{"compound": "gas-phase reaction In(OiPr) → In + OiPr", "method": "PBE0-D3(BJ)", "In-O distance to the leaving ligand in the reactant [Å]": 2.012, "total Wiberg-Mayer bond order to the leaving ligand": 0.88, "relaxed force constant of the bond that breaks [N/m]": 217, "Bader charge on the leaving ligand in the reactant [e]": -0.70, "electronic dissociation energy to unrelaxed fragments [kJ/mol]": 351}